{"formula": "La3Ag3In8", "sg": "Immm", "xc": "r2SCAN", "resistivity times mean free path along worst axis [×10⁻¹⁶ Ω m²]": 65.9}
{"formula": "NiRh₂Zn", "sg": "P4/mmm, no. 123", "xc": "r2SCAN", "energy of formation [eV per atom]": -0.17}
{"formula": "Nb₂AuSn", "sg": "P4/mmm, no. 123", "xc": "r2SCAN", "electrons per atom (filled shells, Nb 4d)": 4.4, "band centre from the Fermi level (filled shells, Nb 4d) [eV]": -2.29, "electrons per atom (filled shells, Au 5d)": 9.5, "band centre from the Fermi level (filled shells, Au 5d) [eV]": -5.57, "electrons per atom (filled shells, Sn 5s)": 1.3, "band centre from the Fermi level (filled shells, Sn 5s) [eV]": -8.78}
{"formula": "LaTiAs", "sg": "P4/nmm, no. 129", "xc": "r2SCAN", "mean Bader basin volume (La) [Å³]": 26.5, "mean Bader basin volume (Ti) [Å³]": 14.1, "mean Bader basin volume (As) [Å³]": 28.1}
{"formula": "Sc₂Mg₂Ni", "sg": "I4/mmm, no. 139", "xc": "r2SCAN", "remark": "metallic, and in good metals electrons carry most of the heat", "bulk over shear modulus": 1.84, "longitudinal sound speed [km/s]": 5.63, "transverse sound speed [km/s]": 3.16, "mean sound speed [km/s]": 3.52, "Debye temperature [K]": 385, "minimum lattice thermal conductivity [W/(m K)]": 0.90}
{"formula": "CaAl₂Si₂O₈", "sg": "P2₁, no. 4", "xc": "r2SCAN", "mean electron mass [electron masses]": 0.52}
{"formula": "BaSrSiSe₄", "sg": "P2₁/m, no. 11", "xc": "r2SCAN+rVV10", "field gradient Vzz (Ba) [×10²¹ V/m²]": 4.15, "field gradient's asymmetry (Ba)": 0.53, "quadrupole coupling size (Ba) [MHz]": 23.7, "highest NQR line (Ba) [MHz]": 12.4, "field gradient Vzz (Sr) [×10²¹ V/m²]": -3.39, "field gradient's asymmetry (Sr)": 0.83}
{"formula": "Mo₂Rh₂Pt₅", "sg": "C2/m, no. 12", "xc": "r2SCAN", "resistivity times mean free path along worst axis [×10⁻¹⁶ Ω m²]": 15.3}